Calculations on diffusion of the pair of substitutional Si and a vacancy on Al sites along the coincidence interface of Al-terminated θ-CuAl2(001) with O-terminated α-quartz SiO2(0001) (coincidence-site match of 3:5 surface cells, θ = 15°, SiO₂ strain 3.5%, -0.4%) with r²SCAN (remark: this method missed its lab check; an idealized interface; a path might leave an antisite behind; may depend on the cell's width) yield a barrier height for diffusive migration along [010] of 1.90 eV, a barrier height for diffusive migration along [-100] of 1.90 eV, a migration barrier along the easiest direction, referenced to bulk of 1.15 eV and a migration barrier in the easiest direction minus the bulk's, plus the segregation energy of -0.67 eV. Calculations on Pt migration by the vacancy mechanism in Ta2AlC (P63/mmc) (on Al's site, paired with a vacancy of Al) with optB86b-vdW on r2SCAN geometries (remark: not checked against measurements; activation energies built on it missed their lab check) yield a migration energy in the (001) plane of 0.60 eV and an energy of the highest solute–vacancy exchange transition state above the lowest-energy solute–vacancy pair of 0.57 eV. With PBEsol on r2SCAN geometries, we obtain for Re migration by the vacancy mechanism in Hf (P63/mmc) (on Hf's site, paired with a vacancy of Hf) (remark: not checked against measurements) a migration energy in the (001) plane of 0.96 eV, an upper bound on the 3D migration barrier of 1.10 eV, an energy of the highest solute–vacancy exchange transition state above the lowest-energy solute–vacancy pair of 0.96 eV and an Eb(solute–vacancy), with Eb > 0 for attraction of 0.20 eV. With HSE, we obtain for Ruᵢ diffusion in zinc-blende ZnS (path: the lowest for long-range travel, charge 0) (remark: not checked against measurements) a migration barrier of 0.62 eV, an activation volume for migration (positive when the barrier increases with pressure) of 9.0 Å³, a minimum ∂Em/∂ε_biax over orientations, (001) plane, tensile strain positive of -47 meV/%, a dE_m/dε for in-plane biaxial strain, (001) plane (ε > 0 in tension, max. over orientations) of -10 meV/%, a minimum strain derivative of the migration barrier over orientations, uniaxial stress along [110] (tensile strain positive) of -47 meV/% and a largest (most positive) strain coefficient of the migration energy among orientations, under uniaxial tension along [110] of 8 meV/%. With r²SCAN, we obtain for Tiᵢ diffusion in niobium disilicide (NbSi₂) (P6₂22, hexagonal) (remark: not checked against measurements) an energy barrier for migration parallel to [001] of 0.56 eV, a migration barrier in all three dimensions of 0.81 eV and a formation energy of the highest transition state for Ti migration, referenced to bulk Ti of 4.31 eV. Calculations on Bi diffusion via vacancies in tantalum(III) nitride (TaN) (P-62m, hexagonal) (substituting for Ta, as a complex with a vacant Ta site) with PBEsol on r2SCAN geometries (remark: not checked against measurements; activation energies built on it missed their lab check) yield an energy barrier for migration parallel to [001] of 4.82 eV, an upper bound on the 3D migration barrier of 6.54 eV and an energy of the highest solute–vacancy exchange transition state above the lowest-energy solute–vacancy pair of 0.34 eV. Calculations on Bi diffusion via vacancies in zirconium(III) nitride (ZrN) (Fm-3m, cubic) (substituting for Zr, as a complex with a vacant Zr site) with r²SCAN (remark: not checked against measurements; activation energies built on it missed their lab check) yield a migration barrier in all three dimensions of 4.24 eV and an energy of the highest solute–vacancy exchange transition state above the lowest-energy solute–vacancy pair of 1.87 eV. With PBEsol on r2SCAN geometries, we obtain for Cu diffusion via vacancies in iridium monosilicide (IrSi) (Pnma, orthorhombic) (substitutional on the Ir site, paired with an Ir vacancy, b < a < c setting) (remark: not checked against measurements; an upper bound; activation energies built on it missed their lab check) an energy barrier for migration parallel to [010] of 3.16 eV, an upper bound on the 3D migration barrier of 3.22 eV and an energy of the highest solute–vacancy exchange transition state above the lowest-energy solute–vacancy pair of 2.47 eV. Calculations on Reᵢ diffusion in dipalladium silicide (Pd₂Si) (P-62m, hexagonal) with PBEsol on r2SCAN geometries (remark: not checked against measurements; a lower path may be missing) yield an energy barrier for migration parallel to [001] of 2.81 eV, a formation energy of the highest transition state for Re migration, referenced to bulk Re of 5.56 eV and a diffusion barrier between interstitial sites, excluding paths that rest on a host atom's site of 2.79 eV. With optB86b-vdW on r2SCAN geometries, we obtain for Sn diffusion via vacancies in niobium(III) nitride (NbN) (P-6m2, hexagonal) (substituting for N, as a complex with a vacant N site) (remark: not checked against measurements; an upper bound; activation energies built on it missed their lab check) a migration energy in the (001) plane of 3.70 eV, an upper bound on the 3D migration barrier of 4.75 eV and an energy of the highest solute–vacancy exchange transition state above the lowest-energy solute–vacancy pair of 3.02 eV. With optB86b-vdW on r2SCAN geometries, we obtain for Ni diffusion via vacancies in cobalt disilicide (CoSi₂) (Fm-3m, cubic) (Ni substituting for Si together with an Si vacancy as the initial state, whose lowest-energy solute-vacancy complex places Ni on an Co site) (remark: not checked against measurements; an upper bound; a lower path may be missing; activation energies built on it missed their lab check) a migration barrier in all three dimensions of 1.75 eV and an energy of the highest solute–vacancy exchange transition state above the lowest-energy solute–vacancy pair of 1.18 eV. With PBEsol on r2SCAN geometries, we obtain for Ir migration by the vacancy mechanism in NbB2 (P6/mmm) (on Nb's site, paired with a vacancy of Nb) (remark: not checked against measurements; an upper bound; activation energies built on it missed their lab check) a migration energy in the (001) plane of 4.82 eV, an upper bound on the 3D migration barrier of 8.03 eV and an energy of the highest solute–vacancy exchange transition state above the lowest-energy solute–vacancy pair of 1.67 eV. Calculations on vanadium diffusion via vacancies in tungsten monocarbide (WC) (P-6m2, hexagonal) (substituting for W, as a complex with a vacant W site) with r²SCAN (remark: not checked against measurements; activation energies built on it missed their lab check) yield a migration energy in the (001) plane of 3.69 eV, an upper bound on the 3D migration barrier of 4.21 eV and an energy of the highest solute–vacancy exchange transition state above the lowest-energy solute–vacancy pair of 2.75 eV. Calculations on diffusion of the pair of substitutional Zn and a vacancy on Si sites in bulk tetragonal MoSi2 with GGA-PBEsol (remark: the same calculation in r2SCAN missed its lab check) yield a migration energy of 0.60 eV. With r²SCAN, we obtain for Auᵢ diffusion in rutile germanium(IV) oxide (path: the lowest for long-range travel along one line, charge +1) (remark: not checked against measurements) a migration barrier of 0.32 eV, an activation volume for migration (positive when the barrier increases with pressure) of -2.0 Å³, a slope of migration energy vs. tensile biaxial strain in the (001) plane of -13 meV/%, a minimum strain derivative of the migration barrier over orientations, uniaxial stress along [100] (tensile strain positive) of -18 meV/% and a largest (most positive) strain coefficient of the migration energy among orientations, under uniaxial tension along [100] of 11 meV/%. With RPBE on r2SCAN geometries, we obtain for K diffusion via vacancies in ruthenium monoaluminide (RuAl) (Pm-3m, cubic) (substituting for Al, as a complex with a vacant Al site) (remark: not checked against measurements; a structure wasn't relaxed in its final electronic state; a lower path may be missing; activation energies built on it missed their lab check) a migration barrier in all three dimensions of 3.21 eV and an energy of the highest solute–vacancy exchange transition state above the lowest-energy solute–vacancy pair of 3.21 eV. With r²SCAN, we obtain for Mgᵢ diffusion in tungsten hemicarbide (W₂C) (P-31m, trigonal) (remark: not checked against measurements) a migration energy in the (001) plane of 1.21 eV, a migration barrier in all three dimensions of 2.01 eV and a formation energy of the highest transition state for Mg migration, referenced to bulk Mg of 6.87 eV. With optB86b-vdW on r2SCAN geometries, we obtain for Y diffusion via vacancies in OsAl (Pm-3m, cubic) (substituting for Os, as a complex with a vacant Os site) (remark: not checked against measurements; an upper bound; activation energies built on it missed their lab check) a migration barrier in all three dimensions of 2.66 eV and an energy of the highest solute–vacancy exchange transition state above the lowest-energy solute–vacancy pair of 0.98 eV. With r²SCAN, we obtain for In migration by the interstitial mechanism in Ni3Si (Pm-3m) (remark: not checked against measurements; a lower, disordered structure isn't counted) a migration barrier in all three dimensions of 2.11 eV and a formation energy of the highest transition state for In migration, referenced to bulk In of 7.31 eV. Calculations on In diffusion via vacancies in platinum dialuminide (PtAl₂) (Fm-3m, cubic) (substituting for Al, as a complex with a vacant Al site) with r²SCAN (remark: not checked against measurements; activation energies built on it missed their lab check) yield a migration barrier in all three dimensions of 1.02 eV and an energy of the highest solute–vacancy exchange transition state above the lowest-energy solute–vacancy pair of 0.76 eV. With HSE, we obtain for Ga-vacancy-assisted migration of Ga-site Y in cubic gallium monophosphide (path: the lowest for long-range travel, charge -3) (remark: not checked against measurements) a migration barrier of 2.53 eV, an activation volume for migration (positive when the barrier increases with pressure) of 0.5 Å³, a minimum ∂Em/∂ε_biax over orientations, (001) plane, tensile strain positive of -60 meV/%, a dE_m/dε for in-plane biaxial strain, (001) plane (ε > 0 in tension, max. over orientations) of 79 meV/%, a minimum strain derivative of the migration barrier over orientations, uniaxial stress along [110] (tensile strain positive) of -39 meV/% and a largest (most positive) strain coefficient of the migration energy among orientations, under uniaxial tension along [110] of 89 meV/%. With r²SCAN, we obtain for diffusion of the pair of substitutional S and a vacancy on Ni sites along the Σ5 (210)[001] symmetric tilt grain boundary in CsCl-type NiAl (remark: not checked against measurements; a lower path may exist) a barrier height for diffusive migration along [1-20] of 2.57 eV. With HSE, we obtain for Sbᵢ diffusion in sinoite (disilicon dinitride oxide) (path: the lowest for long-range travel along one line, charge -1) (remark: not checked against measurements) a migration barrier of 0.76 eV. With RPBE on r2SCAN geometries, we obtain for Co diffusion via vacancies in titanium disilicide (TiSi₂) (Cmcm, orthorhombic) (replacing titanium, paired with a titanium vacancy, with a < c < b) (remark: not checked against measurements; an upper bound; a lower path may be missing; activation energies built on it missed their lab check) an energy barrier for migration parallel to [100] of 3.72 eV, an upper-bound migration barrier for diffusion in the (010) plane of 3.97 eV, an upper bound on the 3D migration barrier of 5.43 eV and an energy of the highest solute–vacancy exchange transition state above the lowest-energy solute–vacancy pair of 2.29 eV. With RPBE on r2SCAN geometries, we obtain for Crᵢ diffusion in elemental tantalum (Ta) (P4₂/mnm, tetragonal) (remark: not checked against measurements; activation energies built on it missed their lab check) an energy barrier for migration parallel to [001] of 1.16 eV and a migration barrier in all three dimensions of 1.29 eV. Calculations on diffusion of the interstitial F in bulk C11b WSi2 with RPBE (remark: not checked against measurements) yield a migration energy of 0.27 eV. With optB86b-vdW on r2SCAN geometries, we obtain for Sb migration by the vacancy mechanism in Nb (Im-3m) (on Nb's site, paired with a vacancy of Nb) (remark: not checked against measurements) a migration barrier in all three dimensions of 0.82 eV, an energy of the highest solute–vacancy exchange transition state above the lowest-energy solute–vacancy pair of 0.63 eV and an Eb(solute–vacancy), with Eb > 0 for attraction of 0.45 eV. With optB86b-vdW on r2SCAN geometries, we obtain for vanadium diffusion via vacancies in Ti₂AlC (P6₃/mmc, hexagonal) (V substituting for Al together with an Al vacancy as the initial state, whose lowest-energy solute-vacancy complex places V on an Ti site) (remark: not checked against measurements; an upper bound; activation energies built on it missed their lab check) a migration energy in the (001) plane of 1.22 eV and an energy of the highest solute–vacancy exchange transition state above the lowest-energy solute–vacancy pair of 0.99 eV. Calculations on Ge migration by the interstitial mechanism in rhombohedral LaAlO3 (R-3c) (path: the lowest for long-range travel along one line, charge +4) with r²SCAN (remark: not checked against measurements) yield a migration barrier of 1.43 eV. With RPBE on r2SCAN geometries, we obtain for Os diffusion via vacancies in ruthenium monosilicide (RuSi) (Pm-3m, cubic) (Os substituting for Si together with an Si vacancy as the initial state, whose lowest-energy solute-vacancy complex places Os on an Ru site) (remark: not checked against measurements; activation energies built on it missed their lab check) a migration barrier in all three dimensions of 1.77 eV and an energy of the highest solute–vacancy exchange transition state above the lowest-energy solute–vacancy pair of 1.77 eV. Calculations on Li diffusion via vacancies in Ru₂Al₃ (I4/mmm, tetragonal) (substituting for Ru, as a complex with a vacant Ru site) with PBEsol on r2SCAN geometries (remark: not checked against measurements; an upper bound; activation energies built on it missed their lab check) yield a migration energy in the (001) plane of 3.30 eV, an upper bound on the 3D migration barrier of 5.96 eV and an energy of the highest solute–vacancy exchange transition state above the lowest-energy solute–vacancy pair of 1.73 eV. With GGA-PBEsol, we obtain for In-vacancy-assisted migration of In-site Hf in zinc-blende indium monophosphide (path: the lowest for long-range travel, charge -2) a migration barrier of 1.43 eV.